Be2NaK3F8 (P-3m1)
functional: r²SCAN
density: 2.68 g/cm³
energy above competing phases: -3 meV/atom
cohesive energy: 4.61 eV/atom

hexagonal mercuric oxide
functional: r²SCAN+rVV10
density: 11.21 g/cm³
energy above competing phases: -413 meV/atom
cohesive energy: 2.24 eV/atom
expt.: density = 11.14 g/cm³ (trigonal); HgO (Pnma): cohesive energy = 400 kJ/mol (heats of formation)

RbCsSe (P4/nmm)
functional: r²SCAN+rVV10
density: 3.98 g/cm³
energy above competing phases: 34 meV/atom
cohesive energy: 2.71 eV/atom

tantalum diantimonide (C2/m)
functional: r²SCAN
density: 10.33 g/cm³
energy above competing phases: -55 meV/atom
cohesive energy: 4.53 eV/atom
states at Fermi level: 0.113 per eV per atom

Mg5B (P6/mmm)
functional: GGA-PBE
density: 1.71 g/cm³
energy above competing phases: 373 meV/atom
cohesive energy: 1.95 eV/atom
states at Fermi level: 0.46 per eV per atom

RbAu2 (P6/mmm)
functional: r²SCAN+rVV10
density: 9.04 g/cm³
energy above competing phases: 103 meV/atom
cohesive energy: 2.98 eV/atom
states at Fermi level: 0.21 per eV per atom

RhMg2 (Pnma)
functional: r²SCAN
density: 5.10 g/cm³
energy above competing phases: 28 meV/atom
cohesive energy: 3.36 eV/atom
states at Fermi level: 0.39 per eV per atom

Ti6MgCa5O18 (P3)
functional: r²SCAN
density: 3.76 g/cm³
energy above competing phases: 47 meV/atom
cohesive energy: 6.41 eV/atom

SnRe3As6 (R-3m)
functional: r²SCAN+rVV10
density: 10.78 g/cm³
energy above competing phases: 21 meV/atom
cohesive energy: 4.67 eV/atom

Ti3H7 (P-3m1)
functional: r²SCAN
density: 3.85 g/cm³
energy above competing phases: 69 meV/atom
cohesive energy: 3.46 eV/atom
states at Fermi level: 0.45 per eV per atom

Bi4S3Br6 (P31m)
functional: r²SCAN+D4
density: 5.41 g/cm³

Bi2NaKS4 (C2/m)
functional: r²SCAN
density: 4.91 g/cm³
cohesive energy: 3.18 eV/atom

Rb2TeSeS (Cm)
functional: r²SCAN+rVV10
density: 4.19 g/cm³
cohesive energy: 2.95 eV/atom

Bi2MgTeO6 (R-3)
functional: r²SCAN
density: 7.59 g/cm³
energy above competing phases: 223 meV/atom
cohesive energy: 3.95 eV/atom

Sr6Y2NiPt (Amm2)
functional: r²SCAN
density: 3.92 g/cm³
cohesive energy: 3.22 eV/atom

LiCrSnSe4 (P2/m)
functional: r²SCAN+rVV10
density: 5.26 g/cm³
energy above competing phases: 15 meV/atom
cohesive energy: 3.63 eV/atom

GaK2As2 (Pnma)
functional: r²SCAN+rVV10
density: 3.36 g/cm³
energy above competing phases: -12 meV/atom
cohesive energy: 2.82 eV/atom

Sn3YTe4 (Pm-3m)
functional: r²SCAN
density: 6.21 g/cm³
energy above competing phases: 155 meV/atom
cohesive energy: 3.41 eV/atom
states at Fermi level: 0.76 per eV per atom

FeSi-type RuGe
functional: r²SCAN
density: 10.09 g/cm³
energy above competing phases: 7 meV/atom
cohesive energy: 5.35 eV/atom

trifluoramine oxide (P63mc)
functional: r²SCAN+D4
density: 2.03 g/cm³
energy above competing phases: -124 meV/atom

SnSc2C (P63/mmc)
functional: r²SCAN+rVV10
density: 5.07 g/cm³
energy above competing phases: -44 meV/atom
cohesive energy: 5.72 eV/atom
states at Fermi level: 0.40 per eV per atom

Cr2Li7O6F3 (C2/m)
functional: r²SCAN
density: 3.42 g/cm³
energy above competing phases: 15 meV/atom
cohesive energy: 4.66 eV/atom

CaZn2AsP (P3m1)
functional: r²SCAN
density: 4.62 g/cm³
energy above competing phases: 6 meV/atom
cohesive energy: 3.08 eV/atom

SrIn2 (P63/mmc)
functional: r²SCAN+rVV10
density: 6.02 g/cm³
energy above competing phases: -102 meV/atom
cohesive energy: 3.04 eV/atom
states at Fermi level: 0.10 per eV per atom